[r2SCAN+rVV10] Rb3Ac3PuS8 [R-3m, #166]: ab-plane effective electron mass = 13 m₀
[r2SCAN] KCoCrSe3 [P21/m, #11]: effective mass of electrons along the crystallographic b axis = 1.2 m₀, electron m* at 3° relative to the a–b plane normal = 23 m₀